First-principles data

DFT-r2SCAN gives monoclinic Au₆GaAl₂ (space group C2/c) a N(E_F) of 0.29 per eV per atom.
DFT-r2SCAN predicts that Hf3ZrCo4 (space group R-3m) has a N(E_F) of 0.40 per eV per atom.